Calculations on the reaction O-Si(SiCl3)Cl2* + tBuOH → O-Si(SiCl3)Cl(OtBu)* + HCl (co-reactant's ligand exchange; following O-H* + Si2Cl6 → O-Si(SiCl3)Cl2* + HCl; the grafted Si is bonded to one O of the surface; SiCl3 = trichlorosilyl) on SiO<sub>2</sub>(101) (α-cristobalite, 4.9 single silanols/nm²) (1.63 nm² cell) with HSE06-D3(BJ)//r2SCAN+rVV10 yield a calculated thin-slab band gap with surface states for the starting surface of 6.80 eV, a vacuum-aligned highest occupied eigenvalue of the initial slab of -8.32 eV, an E<sub>LUMO</sub> of the slab vs. vacuum (before the step) of -1.52 eV, a calculated HOMO–LUMO gap of the thin slab after reaction (including surface states, any gaseous by-product removed) of 6.68 eV, an E<sub>HOMO</sub> (slab, vs. vacuum, after reaction, any gas product removed) of -7.89 eV and a slab LUMO energy relative to vacuum after the reaction step (any gaseous product removed) of -1.21 eV.
With HSE06-D3(BJ)//r2SCAN+rVV10, we obtain for the etch step (*N)SiF3 + H2O(g) → *NH + SiF3(OH)(g) (H2O breaking the last Si-N back bond; once the site has reacted with 2 HF) on a-Si<sub>3</sub>N<sub>4</sub> surface at coverages of 4.3 nm⁻² for NH<sub>2</sub> and 4.3 nm⁻² for NH (at the Si that starts bonded to F at 1.58, F at 1.58, F at 1.58 and N at 1.67 Å, whose 1.67 Å bond breaks, 1.16 nm² cell) (remark: one patch of a glass that a learned potential made; one site of one small amorphous model; the surface is metastable, as it has a lower form) a calculated electronic band gap of the thin slab prior to the step, with surface states included of 4.66 eV, a pre-reaction highest occupied energy level of the slab with respect to vacuum of -5.77 eV and an energy of the lowest unoccupied state of the initial slab, referenced to vacuum of -1.10 eV.
With HSE06-D3(BJ)//r2SCAN+rVV10, we obtain for the etch step (*Si)(*SiF)SiF2 + F(g) → (*Si)SiF3 + *SiF• (F• breaking the Si-Si chain bond; once the site has reacted with 1 F2) on Si(110), with one F on each top Si atom (1.25 nm² cell) (remark: its k-points omit Γ, so the gap may be too wide) a calculated electronic band gap of the thin slab prior to the step, with surface states included of 2.45 eV, a pre-reaction highest occupied energy level of the slab with respect to vacuum of -7.44 eV, an energy of the lowest unoccupied state of the initial slab, referenced to vacuum of -4.99 eV, a calculated HOMO–LUMO gap of the thin slab after the step (including surface states, any gaseous product removed) of 1.32 eV, a highest occupied eigenvalue of the reacted slab, referenced to the vacuum level, with no gas-phase products present of -6.38 eV and a lowest unoccupied energy level of the slab relative to vacuum after the reaction step and removal of any gaseous product of -5.06 eV.